* HfMn2AsP (space group No. 59), 2/2 superlattice: DFT-PBEsol E_form -0.63 eV per atom